OFR2 predicts that C8H14O6Se2 in P-1, #2 (remark: doubtful: it includes the strain energy of another functional's geometry) has a formation energy from the elements of -0.41 eV atom⁻¹.
DFT (r2SCAN) predicts that In2AlCu3Rh6 in C2/m, #12 has a formation energy from the elements of -0.30 eV atom⁻¹.
rev-vdW-DF2 gives PtVSe4 in C2/m, #12 a formation energy from the elements of -0.45 eV atom⁻¹.
r2SCAN+rVV10 predicts that La4Se3 in R-3m, #166 has a formation energy from the elements of -1.87 eV atom⁻¹.